Computed values

Formula & Symmetry & Theory & Largest paramagnetic-state d-shell local moment at long times [μ_B] & Largest instantaneous d-shell moment m_inst [μ_B] \\
\hline
WFeCo4 & F-43m, #216 & PBEsol+DMFT & 2.029 & 2.461 \\